Simulation summary

compound	case	theory	remark	reaction energy for chemisorption from the gas, with reaction at the surface (negative = exothermic) [eV]
C2H4 adsorbed on silicon (100)-(2×1) with one NH2 and one H on every dimer, the NH2 groups lined up on the same side of the row	coverage 0.85 per nm², reacted: 2 of its C on 1 Si, inserted into a surface bond, and in the surface 1 Si-Si bond opened	RPBE-D3//r2SCAN+rVV10	not checked against measurements; other products may be lower	-1.05